Within PBE, a (001)-oriented FeB-type TiSi surface (Pnma, #62) (7.4 Å film) is found to have a surface energy per unit area of 2.44 J/m².

Within rigid-ion Morse (force field), a (001)-oriented rock salt SrO surface (7.7 Å film) is found to have a surface energy per unit area of 0.59 J/m².